1. NaTmS2 in R-3m: r2SCAN meta-GGA formation energy -2.2 eV per atom
2. tetragonal AlPPt5 in P4/mmm: r2SCAN meta-GGA calculated band gap 0.0 eV
3. PbSiF6 in R-3: r2SCAN meta-GGA energy above competing phases -54 meV/atom
4. tetragonal As2CuY in P4/nmm: r2SCAN meta-GGA formation energy -0.9 eV per atom